Calculated properties

compound  space group  case  functional  remark  result
oxygen solute at the Σ11[1-10](332) symmetrical tilt grain boundary in face-centered cubic copper  -  Γ = 1/1.20 atoms/nm²  DFT-r2SCAN  only its sign was checked against measurements  Δ(2γ_int) per solute atom in the Rice-Wang model, solute in the as-cleaved position (negative = embrittling) -0.86 eV; ΔW_sep (solute at its as-cleaved surface site) -0.11 J/m^2
wurtzite AlN  -  tungsten substituting for aluminum (W_Al), charge state +1, 2 unpaired electrons, free-carrier scattering neglected, directionally averaged  r²SCAN + T-matrix and Boltzmann transport  this method missed its lab check on dopants that give free carriers; the defect's scattering is probably a little low; leaves out scattering by the defect's spin or reorientation  defect concentration n_d that lowers κ_L by 10% at 300 K 1.4e+18 cm^-3; defect concentration n_d that lowers κ_L by 50% at 300 K 3.3e+19 cm^-3
adsorbate-free β-Si3N4(0001) surface  -  band of the torsion of CH3 bonded to C (mixed with the torsion of CH3 bonded to N; one mode per cell) at the reacting site after the step Hf(NEtMe)4 → Hf(NEtMe)3* + NEtMe*, in-plane cell area of 1.5 nm²  r²SCAN+rVV10  the product may have lower forms; less sure, as it couples to atoms that were held  relative weight of the specified vibration in the band 35 %
gas-phase dissociation ZnMe(OAc) → ZnMe + OAc  -  -  ωB97M-V//ωB97X-D3(BJ)  not checked against measurements  0 K bond dissociation energy 4.62 eV
wet-etch step in which aqueous HF2⁻ breaks the Si-O bond of the SiO2 cluster model Si(OH)F2-OSi(OH)3  -  associative pathway, 3 additional explicit waters, etchant concentration 1 mol/L  ωB97M-V/SMD//B3LYP-D4  this method missed its lab check; the change with temperature is unreliable  Δ‡G at 80 °C (greatest increase from the reactants or any preceding local minimum) 46.0 kJ/mol; log10 of the pseudo-first-order Eyring rate constant per bond in s⁻¹ at 80 °C and 1 mol/L etchant 6.1
diamond cubic Si  Fd-3m  fluorine at an interstitial site paired with platinum at a substitutional site (F_i–Pt_Si), charge 0, spin 1/2, about Cs symmetry, nucleus: Si with 1 F at 1.85 Å, 1 Pt at 2.25 Å and 2 Si at 2.34 Å, 2.25 Å from the atom with the most spin  DFT-HSE06  sensitive to the k-mesh; the isotropic part lacks core polarization  A_iso(²⁹Si) 21.2 MHz; anisotropic ²⁹Si hyperfine constant b (A∥ = a + 2b) -1.24 MHz
amorphous InGaZnO_x (In/Ga/Zn molar ratio 1/3/2)  -  Ga atom (bonded to 4 O at 1.84 to 1.91 Å), pristine, quenched model 3  LAK on r²SCAN geometries  such values missed their lab check; a learned potential made the glass  C_Q(⁷¹Ga) 8.4 MHz
the aqueous cleavage of the Si-O bond of SiF-O at a corner of the cage Si4O6, whose other corners bear H (a cluster model of SiO2) by water  -  3 further explicit waters, in pure water, associative path  r²SCAN-D4/SMD//B3LYP-D4  this method missed its lab check  Δ‡G at 25 °C (greatest increase from the reactants or any preceding local minimum) 28.6 kJ/mol; log10 of the per-bond transition state theory rate in s⁻¹ at 25 °C in pure H2O 7.8
gaseous Sc(MeCp)3  -  p = 10 Pa, p(N2) = 100 Pa  unimolecular rate theory on PBE0-D3(BJ)  the same calculation in ωB97M-V missed its lab check on main-group rates; faster routes may be missing  log10 of an upper bound on the summed rates of all one-step unimolecular decomposition channels in s⁻¹ at 100 °C -10.6; log10 of an upper bound on the summed rates of all one-step unimolecular decomposition channels in s⁻¹ at 200 °C -5.7; log10 of an upper bound on the summed rates of all one-step unimolecular decomposition channels in s⁻¹ at 300 °C -2.4; log10 of an upper bound on the summed rates of all one-step unimolecular decomposition channels in s⁻¹ at 400 °C -0.1; minimum possible temperature for the overall single-step unimolecular decomposition rate to reach 0.01 s⁻¹ 315 °C
gaseous Sn(vinyl)4  -  -  PBE0-D3(BJ)  -  coordination bond length Sn-C, central atom to ligand 2.132 Å; partial charge on the central Sn from IAO population analysis 1.13 e; Q_Bader of the central Sn 1.66 e
overlayer of NH2 on Si-terminated HfSi(210) (b < c < a setting)  -  in-plane cell area 1.07 nm²  RPBE//rev-vdW-DF2  not checked against measurements; the surface itself rearranges; at best metastable in rev-vdW-DF2  average formation energy per adsorbate with respect to NH3 and H2 gases, 13.1 adsorbates/nm² 0.32 eV
amorphous Ga2O3  -  O atom (bonded to 3 Ga at 1.84 to 1.92 Å) (the highest in coupling of 3 such), pristine, quenched model 4  DFT-r2SCAN  such values missed their lab check; a learned potential made the glass  C_Q(¹⁷O) 6.15 MHz; asymmetry η_Q of the quadrupole coupling tensor 0.36